Computed values

crystal  symmetry  case  functional  result
TaNbO5  C2  hydrogen substituting for oxygen (site 1 of 6), 1 out of 20  r2SCAN  total spin moment ms of the cell 1 μ_B
Gd2SiO5 (gadolinium oxyorthosilicate)  P2_1/c  gallium substituting for silicon, 1 out of 4  PBEsol  total spin moment ms of the cell 55 μ_B; maximum site-projected spin moment 6.871 μ_B